First-principles data

| crystal | system | method | remark | result |
|---|---|---|---|---|
| bare α-Al2O3(0001) | one impact of a neutral 25 eV Ar atom, incident along the normal, on a line that passes 0.74 Å from O 0.1 Å below the top and 1.36 Å from Al at the top, slab at 0 K, depths below the host's highest atom, negative above it | r²SCAN molecular dynamics | the total energy wasn't well conserved; one trajectory, not a mean | kinetic energy (KE) of the substrate atoms at a simulation time of 72 fs 7.55 eV; kinetic energy (KE) of the substrate atoms at a simulation time of 90.6 fs 8.51 eV; kinetic energy (KE) of the substrate atoms at a simulation time of 109.1 fs 11.74 eV; kinetic energy (KE) of the substrate atoms at a simulation time of 126.5 fs 10.73 eV; kinetic energy (KE) of the substrate atoms at a simulation time of 142.9 fs 9.83 eV; kinetic energy (KE) of the substrate atoms at a simulation time of 185.5 fs 7.36 eV |
| β-Si3N4 (0001) with surface densities of 6.0 F and 6.0 NH per square nanometre | one impact of a neutral 50 eV Ar atom, incidence ⊥ surface, H 0.15 Å off the incident axis at height 0.7 Å, N 0.52 Å off it at depth 0.2 Å, slab T = 0 K, depth from the top host atom (+ below, − above) | r²SCAN molecular dynamics | one trajectory, not a mean | kinetic energy (KE) of the substrate atoms at a simulation time of 0.8 fs 0.00 eV; kinetic energy (KE) of the substrate atoms at a simulation time of 5 fs 0.00 eV; kinetic energy (KE) of the substrate atoms at a simulation time of 9.2 fs 0.02 eV; kinetic energy (KE) of the substrate atoms at a simulation time of 13.5 fs 1.22 eV; kinetic energy (KE) of the substrate atoms at a simulation time of 16.7 fs 6.08 eV; kinetic energy (KE) of the substrate atoms at a simulation time of 18.3 fs 7.41 eV |
| monolayer of MoS2 | one impact of a neutral 25 eV Ne atom, incident along the normal, aimed at a point 0.1 Å from the highest Mo atom, on a line that passes 1.77 Å from S at the top and 1.80 Å from S at the top, slab at 0 K, depths below the host's highest atom, negative above it | r²SCAN molecular dynamics | one trajectory, not a mean | kinetic energy (KE) of the substrate atoms at a simulation time of 32.2 fs 10.61 eV; kinetic energy (KE) of the substrate atoms at a simulation time of 40.3 fs 7.77 eV; kinetic energy (KE) of the substrate atoms at a simulation time of 47.9 fs 6.27 eV; kinetic energy (KE) of the substrate atoms at a simulation time of 55.2 fs 5.78 eV; kinetic energy (KE) of the substrate atoms at a simulation time of 98.4 fs 5.84 eV; kinetic energy (KE) of the substrate atoms at a simulation time of 685.4 fs 5.51 eV |
| CH3-functionalized amorphous SiO2 (4.1 Si-CH3 per nm²) | one impact of a neutral 25 eV Ar atom, θ = 0°, aim point 0.1 Å from the topmost Si atom, impact parameters 1.28 Å to H at 1.7 Å above the top and 1.40 Å to C at 0.8 Å above the top, T = 0 K, depth positive below the host's topmost atom and negative above | r²SCAN molecular dynamics | the total energy wasn't well conserved; one trajectory, not a mean; a learned potential made the glass | kinetic energy (KE) of the substrate atoms at a simulation time of 535.2 fs 5.46 eV |
| pristine ruthenium (0001) surface | one impact of a neutral 75 eV Ar atom, θ = 0° from the surface normal, impact parameter b = 0.77 Å (Ru, top layer) and 1.30 Å (Ru, depth 2.0 Å), T_slab = 0 K, depth = 0 at the topmost host atom, negative above | r²SCAN molecular dynamics | one trajectory, not a mean | kinetic energy (KE) of the substrate atoms at a simulation time of 133.5 fs 15.13 eV; kinetic energy (KE) of the substrate atoms at a simulation time of 555.3 fs 8.74 eV |
| bare Cu(100) | one impact of a neutral 25 eV Ar atom, incident along the normal, on a line that passes 0.95 Å from Cu at the top and 1.75 Å from Cu at the top, slab at 0 K, depths below the host's highest atom, negative above it | r²SCAN molecular dynamics | one trajectory, not a mean | kinetic energy (KE) of the substrate atoms at a simulation time of 35.8 fs 9.51 eV; kinetic energy (KE) of the substrate atoms at a simulation time of 48.7 fs 9.18 eV; kinetic energy (KE) of the substrate atoms at a simulation time of 87.3 fs 11.61 eV; kinetic energy (KE) of the substrate atoms at a simulation time of 103.9 fs 9.43 eV; kinetic energy (KE) of the substrate atoms at a simulation time of 120.1 fs 6.58 eV; kinetic energy (KE) of the substrate atoms at a simulation time of 152.6 fs 4.89 eV |
| pristine tungsten (110) surface | one impact of a neutral 50 eV Ar atom, impact at 75° to the surface normal on a slab at 0 K, incoming line at perpendicular distances of 1.79 and 1.24 Å from two uppermost W atoms, depth positive below the highest host atom and negative above | r²SCAN molecular dynamics | one trajectory, not a mean | kinetic energy (KE) of the substrate atoms at a simulation time of 0.8 fs 0.00 eV; kinetic energy (KE) of the substrate atoms at a simulation time of 5 fs 0.00 eV; kinetic energy (KE) of the substrate atoms at a simulation time of 9.2 fs 0.00 eV; kinetic energy (KE) of the substrate atoms at a simulation time of 13.4 fs 0.00 eV; kinetic energy (KE) of the substrate atoms at a simulation time of 17.6 fs 0.00 eV; kinetic energy (KE) of the substrate atoms at a simulation time of 21.8 fs 0.00 eV |
| isolated h-BN monolayer | one impact of a neutral 25 eV F atom, normal incidence, aimed 0.1 Å from the highest B atom, on a line passing 0.10 Å from an B at the top and 1.38 Å from an N at the top, slab at 0 K, depths below the host's highest atom, negative above it | r²SCAN molecular dynamics | one trajectory, not a mean | kinetic energy (KE) of the substrate atoms at a simulation time of 49.4 fs 7.47 eV; kinetic energy (KE) of the substrate atoms at a simulation time of 73 fs 8.41 eV; kinetic energy (KE) of the substrate atoms at a simulation time of 96.9 fs 5.85 eV; kinetic energy (KE) of the substrate atoms at a simulation time of 138.8 fs 6.70 eV; kinetic energy (KE) of the substrate atoms at a simulation time of 590.2 fs 6.44 eV |